{"compound": "ordered Mg₀.₅Zn₀.₅Se", "space_group": "Pmn2₁", "system": "substitutional Al on the Zn site, 25% Al doping", "method": "GGA-PBEsol", "calculated largest spacing between adjacent energy levels near the Fermi level [eV]": 1.637, "calculated HOMO-LUMO gap [eV]": 0.000}
{"compound": "BaPbF₆", "space_group": "R-3m", "system": "substitutional O on the F site, 8.33% O doping", "method": "PBE0-1/3", "calculated largest spacing between adjacent energy levels near the Fermi level [eV]": 5.927, "calculated HOMO-LUMO gap [eV]": 5.927, "net magnetic moment of the simulation cell (spin only) [μ_B]": 1, "maximum atom-resolved spin moment [μ_B]": 0.918}